Computed values

1. BL FeSe: r2SCAN+rVV10 normal interface stiffness (Knn) 50.9 GPa/nm, shear stiffness 21.8 GPa/nm, vdW gap between facing atomic planes 2.689 Å